Calculated properties

With DFT (r2SCAN), we obtain for triclinic Cs2Na2S3SeZr [#1] a mean electron mass of 0.65 m_e.
With DFT (r2SCAN), we obtain for monoclinic ordered SiTe1.5S0.5 [#5] a mean electron mass of 0.74 m_e.
With AK13, we obtain for monoclinic HfS6Se2Sn3 [#12] a mean electron mass of 0.58 m_e.
Calculations on monoclinic O3SbSc [#12] with DFT (r2SCAN) yield a mean electron mass of 0.95 m_e.
With r2SCAN+SOC, we obtain for RbHgAuS2 [Cmme] a mean electron mass of 0.47 m_e.
Calculations on trigonal Cl6MgRbSb [#149] with r2SCAN+rVV10 (remark: doubtful) yield a mean electron mass of 1.37 m_e.
With HLE16, we obtain for Rb2In2SiGe3O12 [P1] a mean electron mass of 0.46 m_e.
With DFT (r2SCAN), we obtain for monoclinic zinc hafnium oxide (Zn2HfO4) [#12] a mean electron mass of 0.36 m_e.
With DFT (LDA), we obtain for K2CdZrO4 [I-4] a mean electron mass of 0.57 m_e.
Calculations on rhombohedral potassium gold antimonide (K5AuSb2) [#166] with DFT (r2SCAN) yield a mean electron mass of 0.23 m_e.
With optB88-vdW, we obtain for rhombohedral BiSbSnTe4 [#160] a mean electron mass of 0.14 m_e.
Calculations on rhombohedral sodium platinum selenide (NaPt2Se3) [#166] with DFT (r2SCAN) yield a mean electron mass of 0.31 m_e.
Calculations on Be5CdTe6 [P31m] with DFT (r2SCAN) yield a mean electron mass of 0.73 m_e.
Calculations on cubic Ba3GeO5 [#215] with DFT-PBEsol yield a mean electron mass of 0.40 m_e.
Calculations on monoclinic Au2MgSSe3Sn [#8] with r2SCAN+SOC (remark: doubtful: the gap is so narrow that the bands may be inverted) yield a mean electron mass of 0.12 m_e.
Calculations on monoclinic rubidium thallium indium bromide (Rb2TlInBr4) [#10] with DFT (LDA) yield a mean electron mass of 0.41 m_e.
With DFT-PBEsol, we obtain for orthorhombic barium silver gold telluride (BaAgAuTe2) [#67] (remark: doubtful: the gap is so narrow that the bands may be inverted) a mean electron mass of 0.21 m_e.
With DFT (r2SCAN), we obtain for ScBr2Cl [P1] (remark: doubtful) a mean electron mass of 2.70 m_e.
Calculations on tetragonal CdMgP4Si2 [#82] with HISS yield a mean electron mass of 0.35 m_e.
Calculations on GaAlBN3 [Imm2] with DFT (r2SCAN) yield a mean electron mass of 0.42 m_e.
With DFT-PBEsol, we obtain for monoclinic AsFMgO4Sr [#15] a mean electron mass of 0.46 m_e.
With DFT-PBEsol, we obtain for Ca6HfS8 [Fm-3m] a mean electron mass of 0.52 m_e.
Calculations on monoclinic Br3ClGe2La4 [#8] with DFT (r2SCAN) (remark: doubtful) yield a mean electron mass of 0.39 m_e.
Calculations on Ca2SnTe3 [P-3m1] with DFT-PBEsol yield a mean electron mass of 0.42 m_e.
Calculations on monoclinic magnesium tantalum nitride (Mg2TaN3) [#15] with optB86b-vdW yield a mean electron mass of 0.60 m_e.
With DFT-PBEsol, we obtain for monoclinic tin tantalum niobium oxide (SnTaNbO6) [#8] a mean electron mass of 0.97 m_e.
With DFT-PBEsol, we obtain for InFeB2O6 [R-3] (remark: not the ground state; doubtful) a mean electron mass of 3.18 m_e.
Calculations on cubic F3HLi4 [#221] with DFT-PBEsol yield a mean electron mass of 1.25 m_e.
Calculations on trigonal sodium thallium silver telluride (NaTlAg2Te2) [#164] with TM yield a mean electron mass of 0.07 m_e.
Calculations on triclinic SSe4Sn2Te3Ti2 [#1] with DFT (r2SCAN) yield a mean electron mass of 0.61 m_e.
With DFT-PBEsol, we obtain for K2HgSe [Fm-3m] a mean electron mass of 0.36 m_e.
With r2SCAN+D3(BJ), we obtain for monoclinic Bi6S2Se2Te5 [#12] a mean electron mass of 0.16 m_e.